Computed values

1. rearranged NH2/NH-terminated amorphous Si3N4 after replacement of 0.9 NH2/nm² with F, reaction NH2(surface) + HF(g) → F(surface) + NH3(g), cell area 1.16 nm²: r2SCAN+rVV10 (remark: not checked against measurements; its edge-sharing tetrahedra may be unusually reactive; one patch of a glass that a learned potential made) mean energy of reaction for building up this coverage from zero -1.09 eV
2. 2L HfSe2 with antiparallel AbC-AcB stacking order, P_⊥ = 1 GPa, sites bottom → top, anions uppercase: optB86b-vdW (remark: not checked against measurements) electrostatic potential step Δφ across the slab (vacuum above minus below) 91.1 mV, interlayer shear mode of rigid layers 14.2 cm⁻¹, ω_LBM (rigid layers) 33.0 cm⁻¹, avg. ESP at upper-layer atoms minus avg. ESP at lower-layer atoms 76.2 mV
3. one Ni atom on free-standing pristine monolayer 1H-WS2, where it lands: r2SCAN+rVV10 Bader charge of Ni 0.38 e, Hirshfeld spin population of Ni, N↑ − N↓ 0.00 μB, total spin magnetic moment 0 μB, shortest Ni-S distance 2.10 angstrom, shortest Ni-W distance 2.52 angstrom
4. ZnTe [F-43m], Na on Zn's site at the coherent twin boundary on (111), a rotation twin, charge -1: HSE06 on r2SCAN geometries (remark: not checked against measurements) dopant segregation energy at the site closest to the fault plane, taken from the side of the polar fault with the lower dopant energy, negative values meaning segregation is favored -0.018 eV, dopant segregation energy at the most favorable site near the fault, taken from the side of the polar fault with the lower dopant energy, negative values meaning segregation is favored -0.023 eV
5. a-Ga-Zn-O (cation ratio Ga:Zn = 1:5), O atom (bonded to 3 Zn; 3.59 Å from the defect) at interstitial H (charge -1; as a hydroxyl; nearest metals Zn at 2.4 Å, Zn at 2.4 Å, Zn at 2.6 Å, Zn at 2.6 Å and Zn at 3.3 Å): r2SCAN meta-GGA (remark: such values missed their lab check; a learned potential made the glass; it may ionize in a larger cell; metals trap two of the electrons, and in HSE06 such forms are almost never as stable as charge +1; includes a lasting rearrangement of the glass) ¹⁷O quadrupolar coupling constant C_Q 3.07 MHz, EFG tensor asymmetry 0.76
6. Al (aluminium) [#225], brittle cleavage along a (111) sheet of V solutes occupying Al lattice sites, 1 V per 4 primitive in-plane unit cells (planar density 3.63 × 10¹⁴ cm⁻²), electrically neutral cell, fracture plane between layers initially 2.30 Å apart: r2SCAN+rVV10 on r2SCAN geometries (remark: not checked against measurements) change in unrelaxed cleavage energy per V atom with respect to the pristine crystal 0.42 eV, critical stress σ_c for rigid cleavage, estimated at the r²SCAN peak-stress opening 15.7 GPa, relative shift of the maximum traction from the pure-crystal value, estimated at the opening of maximum traction in r2SCAN 12.3 %
7. bare α-Al2O3(0001), Cl atom (in CH3Cl2Si; bonded to Si) of reacted SiMeCl3 (split into CH3Cl2Si (on Al and O) and Cl (on Al)), coverage 0.73 per nm²: r2SCAN ΔSCF on r2SCAN+rVV10 geometries (remark: its lab check passed, but had no case like this; other products may be lower) Cl 2p3/2 BE (vs. E_vac of the adsorbate-free surface, one-point calibration to experiment) 204.92 eV
8. GeAsSe [Pnna], Si on Se's site: HSE06 hybrid DFT (remark: a further charge may be stable) maximum stable charge state 2 e, lowest value of q among the stable charge states -2 e
9. O(2×2)/Ru(0001) surface with hcp-site O at 1/4 ML coverage, W atom (bonded to 6 F, and to O of the surface) of intact adsorbed WF6, at a coverage of 0.99/nm²: PBEsol ΔSCF on r2SCAN+rVV10 geometries (remark: its lab check passed, but had no case like this; partly dissociated, with a bond stretched by over 18%; its calibration, in a metal, may not carry over; a bond of the surface opens; less sure for a transition metal in a compound) Fermi-referenced W 4f7/2 XPS binding energy calibrated to a single measured peak 34.47 eV
10. Si-Si bond cleavage in SiF3-SiH3 (a cluster model of silicon) by HF in aqueous solution, 3 additional explicit water molecules, 1 M etchant, associative mechanism: DLPNO-CCSD(T)/CBS//B3LYP-D4 plus ωB97M-V/SMD solvation (remark: this method missed its lab check; the change with temperature is unreliable; a lower path may exist) per-bond log10 TST rate (rate in s⁻¹) for 1 M etchant at T = 80 °C -4.9
11. rutile TiO2 with 1 Zr for Ti in 8 formula units, (110) film clamped to the lattice of RuO2, space group P1: DFT (PBEsol) (remark: not checked against measurements; functionals give different space groups; for one orientation of the dopants) calculated electronic band gap 1.99 eV
12. amorphous SiO2 with 4.1 OH per nm², reaction O-H* + HfCl4 → O-HfCl3* + HCl at a full inhibitor layer of (dimethylamino)trimethylsilane (bound by SiMe3(NMe2) + H* → SiC3H9* + C2H7N; 2.8 per nm²), less one molecule per cell,, 1.45 nm² cell, gas at 10 Pa: transition-state theory on HSE06-D3(BJ)//r2SCAN+rVV10 (remark: not checked against measurements; one patch of a glass that a learned potential made; the slab has a lower form; with estimated vibrations) log10 of the net rate per site in s⁻¹ at 150 °C, for this reaction in the absence of competing ones 3.1, log10 of the net rate per site in s⁻¹ at 250 °C, for this reaction in the absence of competing ones 2.5, log10 of the net rate per site in s⁻¹ at 350 °C, for this reaction in the absence of competing ones 2.0
13. dissociation of adsorbed CH into adsorbed C and H atoms on the Ni/Si-terminated NiSi(111) surface: optB88-vdW//rev-vdW-DF2 (remark: the same calculation in rev-vdW-DF2 missed its lab check) forward barrier E_a,fwd, referenced to the adsorbed reactant 1.78 eV
14. oxidative addition W(CO)5(g) + SiH2Cl2(g) → W(SiH2Cl)Cl(CO)5(g): r2SCAN-D4//ωB97X-D3(BJ) (ωB97X-V for some structures) (remark: the same calculation in ωB97M-V missed its lab check on activation energies) Δ‡H at 298 K (singlet PES, referenced to separated reactants) -0.7 kJ/mol
15. pair of neutral Ca and Bi atoms in vacuum, lowest state identified, spin-unrestricted SCF: scalar-relativistic r2SCAN N↑ − N↓ at 0.3 Å separation 1, N↑ − N↓ at 0.35 Å separation 1, N↑ − N↓ at 0.4 Å separation 1, N↑ − N↓ at 0.45 Å separation 1, N↑ − N↓ at 0.5 Å separation 1, N↑ − N↓ at 0.6 Å separation 1
16. reaction cyclo[C(CH3)CH2CH2CHCH]* → MeCpH* + H* on Sc/Si-terminated ScSi(010) (axes c < a < b), MeCpH: 1-methylcyclopentadiene: r2SCAN+rVV10//rev-vdW-DF2 (remark: the same calculation in rev-vdW-DF2 missed its lab check; the program warned about an electronic state; the barrier may be too low, as DFT didn't follow the whole path) forward barrier E_a,fwd, referenced to the adsorbed reactant 0.87 eV
17. amorphous In-Ga-Zn oxide (In:Ga:Zn = 4:2:3), In atom (bonded to 6 O at 2.10 to 2.39 Å), defect-free, quenched sample 4: LAK on r2SCAN geometries (remark: such values missed their lab check, which had only other elements; a learned potential made the glass) ¹¹⁵In C_Q -148 MHz
18. gaseous Sb(NMe2)3, name: tris(dimethylamido)antimony: binary-encounter-Bethe (BEB) theory on Hartree-Fock orbitals with an ωB97M-V threshold (remark: not checked against measurements) peak electron-impact total ionization cross section (TICS) 27.5 Å², electron energy at the ionization cross section maximum 74 eV
19. InGaZnO4 quenched into the amorphous state at 270 K ps⁻¹, Zn atom (with a share of the trapped electrons; neighbours O at 1.93, 2.02 and 2.24 Å; nearest metal Zn at 2.42 Å; 3.48 Å from the defect) at interstitial H (charge -1; as a hydroxyl; nearest metals In at 2.7 Å, In at 2.8 Å, Ga at 3.2 Å, In at 3.5 Å and Zn at 3.5 Å): r2SCAN meta-GGA (remark: a learned potential made the glass; it may ionize in a larger cell; metals trap two of the electrons, and in HSE06 such forms are almost never as stable as charge +1) increase in s-electron count within the atomic sphere relative to the same atom without the defect 0.09
20. AlH(CH3)2Cl* + RhCl2* -> Al(CH3)2Cl* + RhHCl2* on Al/Rh-terminated RhAl (110): RPBE//rev-vdW-DF2 (remark: a bond is so stretched that an adsorbate may be little more than its pieces; close to its periodic image, so may depend on the cell's size; only an estimate, as no saddle converged; further bonds break past the saddle) activation energy relative to the separately adsorbed reactants 0.97 eV
21. LiTaO3 (lithium metatantalate) [#161], LiNbO3-type crystal, [10-1-1] tensile test, cell otherwise free to relax: r2SCAN meta-GGA strain perpendicular to both the pulling direction and [-12-10] at 1% axial extension -0.3 %, strain perpendicular to both the pulling direction and [-12-10] at 2.5% axial extension -0.6 %, strain perpendicular to both the pulling direction and [-12-10] at 5% axial extension -1.1 %, strain perpendicular to both the pulling direction and [-12-10] at 6.2% axial extension -1.3 %, strain perpendicular to both the pulling direction and [-12-10] at 7.5% axial extension -1.5 %, strain perpendicular to both the pulling direction and [-12-10] at 8.8% axial extension -1.7 %
22. hydroxylated monoclinic HfO2(-111), with 2.3 terminal OH and 2.3 bridging OH per nm², surface O atom (bonded to Hf, and to Mo of the adsorbate; accepting an H bond from O; 0.1 Å above the adsorbate-free surface's top heavy atom) beside the adsorbed product of the step O-MoO2Cl* + H2O → O-MoO2(OH)* + HCl (earlier: MoO2Cl2 binds at O-H and loses Cl as HCl), coverage 0.76 per nm²: PBEsol ΔSCF on r2SCAN+rVV10 geometries (remark: its lab check passed, but had no case like this; the product may have lower forms) O 1s BE (vs. E_vac of the adsorbate-free surface, one-point calibration to experiment) 536.32 eV, O 1s CLS relative to the substrate component 0.97 eV
23. p(2×2) asymmetric-dimer reconstruction of clean Si(100), C atom (bonded to 2 H, C and S) of intact adsorbed EtSH, at a coverage of 0.85/nm²: r2SCAN+rVV10 (remark: at best metastable, as a reacted form is lower) bond length d(C-H) 1.09 angstrom, carbon–carbon bond length 1.51 angstrom, bond length d(C-S) 1.83 angstrom, Δz above the uppermost heavy atom of the adsorbate-free surface 1.6 angstrom
24. NiAs-type IrSn [P63/mmc], (10-10) top surface, current in that plane and perpendicular to [-12-10], single crystal with fully diffuse surfaces: r2SCAN + a Boltzmann size-effect model (remark: not checked against measurements; its bulk resistivity comes from a calculation that missed its lab check) square-wire resistivity at 295 K and 5 nm linewidth 54.2 μΩ cm, square-wire resistivity at 295 K and 10 nm linewidth 35.5 μΩ cm, square-wire resistivity at 295 K and 20 nm linewidth 25.6 μΩ cm
25. amorphous 1:2:1 indium-gallium-zinc oxide, Ga atom (bonded to 4 O; 3.38 Å from the defect) at an O vacancy holding two H (charge 0; as two H on metals; the missing O was bonded to 1 In, 2 Ga and 1 Zn; nearest metals Ga at 1.8 Å, Ga at 2.1 Å, In at 2.1 Å, Zn at 2.6 Å and Zn at 3.6 Å): LAK on r2SCAN geometries (remark: such values missed their lab check; a learned potential made the glass) ⁷¹Ga quadrupole coupling constant (C_Q) -8.0 MHz
26. 5-atom copper cluster on the (111) surface of silver, most stable isomer lying flat on the surface: r2SCAN+rVV10 shortest Cu-Cu internuclear distance in the cluster 2.43 angstrom, shortest interatomic distance to Ag in the surface 2.52 angstrom, net atomic charge summed over the cluster, Bader method 0.16 e, μ_spin(cluster), Hirshfeld 0.0 μB, cluster/support interaction energy with the isolated cluster kept at its adsorbed geometry (positive for attraction) 7.08 eV
27. gas-phase ion-pair dissociation e⁻ + GaHBr2 → GaBr2⁺ + H⁻ + e⁻: CCSD(T)//ωB97X-D3(BJ) (remark: not checked against measurements) thermochemical threshold E_th(0 K) 10.30 eV
28. gas-phase dissociative electron attachment e⁻ + SnMe2Br2 → SnMe2Br⁻ + Br: r2SCAN-D4//ωB97X-D3(BJ) (remark: not checked against measurements) thermochemical threshold E_th(0 K) 1.17 eV
29. a-In-Ga-O (cation ratio In:Ga = 1:1), In atom (bonded to 6 O at 2.13 to 2.25 Å), defect-free quenched configuration #3: r2SCAN with semicore states (remark: such values missed their lab check, which had only other elements; a learned potential made the glass) ¹¹⁵In C_Q -110 MHz
30. reaction HBr* → Br* + H* on N-terminated ε-TaN(10-11): harmonic transition-state theory on RPBE//rev-vdW-DF2 (remark: the saddle is mainly another motion than the bond's breaking) 200 °C forward rate constant, log10(k/s⁻¹) 12.4, 300 °C forward rate constant, log10(k/s⁻¹) 12.5, 400 °C forward rate constant, log10(k/s⁻¹) 12.6, lg(k_rev/s⁻¹) at 300 °C, site-normalised, unit coverages -9.9, base-10 logarithm of the reactive sticking coefficient at 300 °C -0.3
31. the gas-phase dissociation SiMe(OMe)⁻ → SiMe⁻ + OCH3: ωB97M-V//ωB97X-D3(BJ) (remark: not checked against measurements; more diffuse functions might bind the anion more; the ion is at best metastable) fragmentation energy at 0 K 4.03 eV
32. cubic diamond (carbon), vacancy-vacancy pair (V(C)–V(C)), q = 0, S = 1, approximate C2 symmetry: HSE06 hybrid DFT (remark: such values missed their lab check; the ground state is unsure; may be spin-contaminated; not corrected for spin contamination) D_SS 5105 MHz, absolute value of the rhombic ZFS parameter E (spin-spin part) 350 MHz